HSE06+SOC predicts that the P-doped a-Ti0.33Si0.67/Si contact (sample 3, dopant on Si site 1 in plane 4, with 4 Si neighbors) has an E_seg (bulk → site) of -0.62 eV and an electron Schottky barrier shift Δφ_Bn of -1.046 eV.

r2SCAN (VASP, free layers: 2, k points: 12, layers: 4) gives oxygen on the (0001) face of ruthenium an O adsorption energy at 1/4 ML coverage of -3.03 eV and an adsorption-induced work-function shift ΔΦ at θ = 1/4 ML of 0.20 eV.